Calculations on the gas-phase abstraction Ir(MeCp)(chd) + CH3 → Ir(cyclo[C(CH2)CHCHCHCH])(chd) + CH4 (chd: 1,3-cyclohexadiene) with PW6B95-D3(BJ)//ωB97X-D3(BJ) (remark: the same calculation in ωB97M-V missed its lab check on activation energies) yield an enthalpy of activation at 298 K (doublet pathway, from separated reactants) of 33.0 kJ mol⁻¹.

Calculations on the reaction Mo(CH2CHCH2)* + O* → Mo(CH2CCH2)* + OH* on Mo(321) with harmonic transition-state theory on RPBE//rev-vdW-DF2 yield a log10 k_fwd (s⁻¹ per site, unit coverages) at 200 °C of -3.1, a log10 k_fwd (s⁻¹ per site, unit coverages) at 300 °C of -0.3, a log10 k_fwd (s⁻¹ per site, unit coverages) at 400 °C of 1.7 and a common logarithm of the rate constant of the back reaction in s⁻¹ per site, at 300 °C and unit coverages of 4.6.

With PBEsol on HSE06 geometries, we obtain for interstitial Pt in diamond cubic Si (Fd-3m) (charge +1, spin 1/2, about C2h symmetry, nucleus: Si with 4 Si at 2.32 to 2.36 Å, 2.32 Å from the atom with the most spin, mean of 2 alike) (remark: probably depends on the cell's size) a net spin within the atom's Voronoi cell of 0.008 electrons.

With rev-vdW-DF2//r2SCAN+rVV10, we obtain for CF3COOH adsorbate on the (101) surface of α-cristobalite SiO2 bearing 2.4 Me3SiO– and 2.4 OH groups per nm² (coverage 0.61 per nm², reacted: C3H4O2F3 (with CH3 from the surface, on Si)) (remark: not checked against measurements; one of several forms of this termination; other products may be lower) a reactive adsorption energy from the gas (negative if exothermic) of -1.49 eV.